First-principles data

gadolinium-doped Hf₀.₇₅Zr₀.₂₅O₂ in the polar Pca2_1 phase, Gd on 6.25% of cation sites with compensating V_O on 1.56% of O sites, cell relaxed to zero stress, single Hf₂₃Zr₇Gd₂O₆₃ SQS, all units switched together via the tetragonal structure; HSE06 on r²SCAN+rVV10 geometries (remark: the tetragonal structure is distorted; 4f levels left out); calculated E_gap (at the transition state): 5.48 eV
4H-silicon carbide, carbon-site aluminum (Al_C), Al_C(h) in 4H, charge state +3, 2 unpaired e⁻, off-center relaxation into an interstitial–vacancy-pair-like geometry; r²SCAN; Al–C distance for the 3 nearest C atoms among the neighbors of Al and of its initial site: 2.05 Å; longitudinal force constant between Al and each of the 3 nearest C atoms neighboring it or its starting site: 5.3 eV/Å²; Al–Si distance for the 3 nearest Si atoms among the neighbors of Al and of its initial site: 2.26 Å; longitudinal force constant between Al and each of the 3 nearest Si atoms neighboring it or its starting site: 11.5 eV/Å²; d(Al–Si) for the 4th closest Si atom among the neighbours of Al and of its initial site: 3.57 Å; Al–Si stretching force constant for the 4th nearest Si among the neighbors of Al and of its initial site: 0.5 eV/Å²
A-type lanthana, lanthanum-site hafnium adjacent to an oxygen vacancy (Hf_La–V_O), charge q = +1, host site O (CN 6, d(O–La) = 2.73 Å); r²SCAN (remark: leaves out electrons in basins with no nucleus); atoms-in-molecules (AIM) charge of one oxygen atom 4.2 Å from the defect's center: -1.38 e; atoms-in-molecules (AIM) charge of one lanthanum atom 4.3 Å from the defect's center: 1.97 e; atoms-in-molecules (AIM) charge of one oxygen atom 4.3 Å from the defect's center: -1.38 e; atoms-in-molecules (AIM) charge of one lanthanum atom 4.9 Å from the defect's center: 2.09 e; atoms-in-molecules (AIM) charge of one lanthanum atom 5.0 Å from the defect's center: 2.09 e
Hf₂Si₂O₅N₂ (amorphous), reaction Si-N + H2 → Si-H + H-N of one molecule with one Si-N bond, avg. over 3 typical bond sites; r²SCAN on r²SCAN+rVV10 geometries (remark: barely checked against measurements; a learned potential made the glass; probably about 0.2 eV too low, to judge by coupled cluster on molecules; the search is unsure in glasses with a metal; many such bonds gave no path; at some sites the attacked bond doesn't fully break; at some sites a higher saddle may lie on the way); saddle-point energy (isolated molecule + pristine glass taken as zero): 2.78 eV; E_act with respect to the molecule's most favorable state next to the bond: 2.53 eV
monoclinic hafnia (space group P2₁/c, #14), hafnium-site barium adjacent to oxygen-site nitrogen (Ba_Hf–N_O), charge +2, spin 1/2, on the O site with 3 Hf at a mean 2.08 Å, about C1 symmetry, nucleus: N with 2 O at 1.34 to 1.36 Å, 2 Hf at 2.26 to 2.67 Å and 1 Ba at 2.85 Å, part of the defect and with the most spin; PBEsol on HSE06 geometries; a_iso(¹⁴N): 33.1 MHz; dipolar hyperfine coupling T of ¹⁴N (A∥ = A_iso + 2T): 33.5 MHz; ¹⁴N NQCC: 5.04 MHz; site spin magnetisation (Voronoi-cell integration): 0.549 electrons
α-cristobalite SiO2(101) with 4.9 single silanols per nm², band of the bend of CH bonded to two C and Hf (mixed with the C-C stretch of CH bonded to two C and Hf; the 4th highest in wavenumber of 6 such; 4 modes per cell) at the reacting site before the step O-Hf(C5H5)2Cl* + H2O → O-Hf(C5H5)2(OH)* + HCl (earlier: HfCp2Cl2 binds at O-H and loses Cl as HCl), 1.6 nm² cell; rev-vdW-DF2 (remark: not checked against measurements); IIR per cell (E ⊥ surface): 15 km/mol
antipolar orthorhombic (Pbca) Hf0.25Zr0.75O2 with Ba on 6.25% of the cation sites and compensating vacancies on 3.12% of the O sites, stress-free, one quasi-random Zr23Hf7Ba2O62 cell; PBEsol (remark: not checked against measurements); energy relative to the polar orthorhombic Pca2_1 phase: -20.6 meV per formula unit
cubic RhAl (rhodium aluminide) (space group Pm-3m, #221), rhodium-site lanthanum (La_Rh); optB86b-vdW on r²SCAN geometries (remark: not checked against measurements; may not be converged with the cell's size); heat of solution of lanthanum (references: bulk La and bulk Rh): 5.85 eV
reaction Al(CH₃)₂ClI* → Al(CH₃)ClI* + CH₃* on Al-terminated D0₂₃-ZrAl₃(110); rev-vdW-DF2; TS Al···C distance (bond cleavage): 3.70 Å; imaginary frequency of the transition state (magnitude, rigid slab): 30 cm^-1; q_Bader(ads) at the TS: -0.78 e; ZPE correction to the forward barrier: -0.01 eV
Si vacancy near the interface in a HfO₂/SiO₂/Si(110) stack, site coordinated to 4 Si in the Si layer, 6.5 Å below its upper (110) interface with SiO₂ (interface 1); HSE06 (remark: one site in one model; a nearby site is lower; a lower state of another sort isn't counted; this method missed its lab check); thermodynamic charge-state transition energy (-1/-2) from the top of the silicon valence band: 0.95 eV; (-1/-2) charge transition level below the CBM of Si: 0.18 eV; thermodynamic transition level ε(-1/-2) relative to the valence band maximum of amorphous SiO₂: 4.50 eV; energy from the -1/-2 transition level up to the amorphous SiO₂ CBM: 2.97 eV; thermodynamic transition level ε(-1/-2) relative to the valence band maximum of amorphous HfO₂: 3.82 eV; energy from the -1/-2 transition level up to the amorphous HfO₂ CBM: 1.73 eV
amorphous InZnO_x (In/Zn = 5/1), Zn atom (bonded to 4 O; 2.03 Å from the defect) at an O vacancy (charge +2; the missing O was bonded to 1 In and 2 Zn; nearest metals Zn at 2.0 Å, Zn at 2.1 Å, In at 2.3 Å, Zn at 3.2 Å and In at 3.6 Å); r²SCAN (remark: such values missed their lab check; a learned potential made the glass); ⁶⁷Zn quadrupolar coupling constant C_Q: -27.6 MHz; electric-field-gradient (EFG) asymmetry η: 0.53
Si(100)-(2×1), with one H on each dimer atom, Mo atom (bonded to O and 4 Cl) of intact adsorbed MoOCl4, coverage 0.85 per nm²; r²SCAN on r²SCAN+rVV10 geometries (remark: partly dissociated, with a bond stretched by over 18%; at best metastable, as a reacted form is lower; a bond of the surface opens); ground-state Bader charge of Mo: 1.91 e; ground-state spin moment localized on Mo: 1.60 μB
Dy2O3 (space group Ia-3), interstitial Au; DD-RSH-CAM (remark: a lower state may be missing; spin-orbit coupling matters here, and is left out; the carriers may be the host's own; less sure for a partly filled d or f shell; an unsure finite-size correction; a charge may not be stable; the host's gap may be too wide; this method missed its lab check); (5+/4+) thermodynamic transition level above the valence band edge: 0.58 eV; (5+/4+) thermodynamic transition level below the conduction band edge: 6.15 eV
aqueous deprotonation reaction [Ag(C₂H₇NO)(H₂O)]⁺ → [Ag(C₂H₇NO)(OH)] + H⁺, ligand, in any protonation state: ethanolamine; DLPNO-CCSD(T)/CBS//B3LYP-D4 plus ωB97M-V/SMD solvation with no outer waters and a literature proton hydration energy (remark: the same calculation in ωB97M-V/SMD missed its lab check; the method's mean absolute error on like measurements is 4.4 log units); pK_a at 25 °C: 10.7
TiN(111) terminated with a complete NH layer continuing the N sublattice, band of the antisymmetric Ti-N stretch of N bonded to Mo and three Ti (mixed with the antisymmetric Ti-N stretch of NH bonded to three Ti; Mo-Cl stretch of Cl bonded to Mo; one mode per cell) at the reacting site after the step N-H* + MoO2Cl2 → N-MoO2Cl* + HCl, 0.9 nm² supercell; rev-vdW-DF2 (remark: not checked against measurements; an idealized termination; the product may have lower forms; less sure, as it couples to atoms that were held); IIR per cell (E ⊥ surface): 5.9 km/mol
Y₂O₃ (amorphous), one N2 molecule, at one cell's bottleneck, in a ring of 4 Y and 4 O atoms, centred 1.33 Å from the nearest atom of the undisturbed glass, closest contact N to O 2.00 Å; rev-vdW-DF2 on r²SCAN+rVV10 geometries (remark: not checked against measurements; a learned potential made the glass; bonds of the glass change; the gas is partly an ion, which semilocal DFT favours; a lower path may be missing); energy barrier for permeation from the gas phase to the highest saddle point on the most favourable path through the glass: 3.49 eV